First-principles data

- orthorhombic Ta₆VFe (space group Fmmm, #69): PET-OMat-S (machine-learned potential) volume 17 Å³ per atom
- tetragonal AgAuZnSiSe₄ (space group I-4, #82): HSE volume 24 Å³ per atom
- Zr2O (space group P-3m1): PET-OMAD-S (machine-learned potential) volume 16 Å³ per atom
- tetragonal CeRu₂Sb₂ (space group I4/mmm, #139): GGA-PBEsol volume 21 Å³ per atom